Calculated properties

When NbAgCo4 [F-43m] is calculated with BEEF-vdW (remark: doubtful), the net magnetic moment is 0.7 μB/atom.
When 1T-VTe2 is calculated with BEEF-vdW, the net magnetic moment is 0.4 μB/atom.